compound  symmetry  system  functional  remark  result  observed
ordered Ga₀.₇₅Al₀.₂₅As  R3m  neutral missing arsenic atom (v_As) (site 7 of 8), periodic cell with 48 atoms  HSE06  doubtful: the k-points may have missed a band edge, or a crossing of bands  theoretical maximum gap around the Fermi energy 0.414 eV  Ga0.75Al0.25As (alloy, F-43m): band gap 1.81 eV (film, 300 K, direct, reflectivity)
ScGeTaO₆  P4₂nm  (100) facet, d_slab = 7.0 Å  GAM  -  ionization energy 7.51 eV  -
Ir2Rh  Immm  (001) surface, 8.1 Å film  optB86b-vdW  doubtful: it includes the strain energy of another functional's geometry  E_surf 3.51 J/m²  -
AgCuAl₂Te₄  I-42m  -  PBEsol  -  Debye characteristic temperature from elastic data 213.6 K  -
ordered Sr₀.₅Ca₂.₅Sn₅  Amm2  -  SevenNet-0 (machine-learned potential)  -  mean atomic volume 29.2 A^3/atom  -
Hf2NiSi2  C2/m  neutral Hf vacancy (8-fold site), 30-atom cell  PBEsol  doubtful: the average over energy may be far from the value at the Fermi level itself, and can even change the other way  average DOS within approximately ±0.4 eV of the Fermi level 0.501 states/eV per atom  -
SnSi8C  P1  neutral Si vacancy (site 7 of 8), 30-atom cell  HSE06  -  theoretical HOMO-LUMO energy gap ΔEHL 0.000 eV  -
SrPdCuGe₂  I-4m2  -  BEEF-vdW  -  average DOS within approximately ±0.2 eV of the Fermi level 0.477 states/eV per atom  -